Computed values

LC-ωPBE-D3(BJ)/SMD//B3LYP-D4 run on water attack on cluster-modeled SiGe (GeH2(SiH3)-OH) with Ge-O bond rupture in aqueous solution, 3 further explicit waters, in pure water, associative path (remark: this method missed its lab check; in ωB97M-V/SMD it lies below a neighboring minimum, so is no barrier from that side) finished: ΔG(separated reactants → TS1) for Ge-O formation with 2 H transfers at 25 °C = 100.7 kJ mol⁻¹, ΔG_TS2 (Ge-O breaking + 2 H transfers, T = 25 °C, relative to the free reactants) = 100.2 kJ mol⁻¹
RPBE//r2SCAN+rVV10 run on MgCl2(10-14) slab, reaction Mg(tfac)* + Cl* + Htfac(g) → Mg(tfac)2* + HCl(g) (tfac = trifluoroacetylacetonate) at a top Mg atom (originally bonded to 5 Cl), 1.56 nm² cell (remark: not checked against measurements) finished: reaction energy for uptake of the ligand = 0.73 eV